Calculated properties

With DFT (LDA), we obtain for As1 S3 Si1 (C2/m) an average volume per atom of 21.0 Å³ per atom. Calculations on Li2 Mg1 S4 Sn1 (I-42m) with DFT-HSE06 yield a theoretical band-gap energy of 3.39 eV. Calculations on C4 Si1 Ta2 Ti1 (P3m1) (under biaxial strain of +2% in the (10-10) plane, other dimensions fixed) with DFT-PBEsol yield a theoretical band-gap energy of 0.00 eV. Calculations on In1 Ru4 Zr5 (P4/mmm) (+2.4% uniaxial strain parallel to [100]) with DFT-r2SCAN yield a theoretical band-gap energy of 0.00 eV. With DFT-r2SCAN, we obtain for Ag1 Al4 Co3 (Im-3m) (remark: doubtful) a ΔH$_f$ of -0.33 eV atom⁻¹. With DFT-PBEsol, we obtain for Ti2Fe2In (P4/mbm) a ΔH$_f$ of -0.17 eV atom⁻¹. Calculations on LiLuPtGe (F-43m) (on the lattice of LiLuNiGe) with MACE-MPA-0 (machine-learned potential) yield a longitudinal acoustic velocity (polycrystalline average) of 5.006 km/s, a polycrystalline shear wave velocity of 2.471 km/s and an elastic Debye temperature θ$_D$ of 334.7 K. With PET-OMAD-S (machine-learned potential), we obtain for Nb4TaC5 (I4/m) an average volume per atom of 11.0 Å³ per atom. Calculations on Ge2 Si1 (P6$_3$/mmc) with SevenNet-0 (machine-learned potential) yield an average volume per atom of 18.3 Å³ per atom. With MACE-MPA-0 (machine-learned potential), we obtain for CoPt4 (I4/mmm) (-0.8% biaxial strain in the (001) plane) a strain energy per atom of 1.769 meV atom⁻¹ and an average in-plane stress (σ$_{xx}$ + σ$_{yy}$)/2 (tensile > 0) of -2.442 GPa. With DFT-PBEsol, we obtain for Al4 Ca2 Cu1 Pt1 (Amm2) a minimum optical phonon frequency ω$_{min}$ at the Γ point (imaginary modes negative) of 106.5 cm-1. Calculations on FeCo4In5 (P4/mmm) with SevenNet-l3i5 (machine-learned potential) yield a minimum optical phonon frequency ω$_{min}$ at the Γ point (imaginary modes negative) of 48.70 cm-1.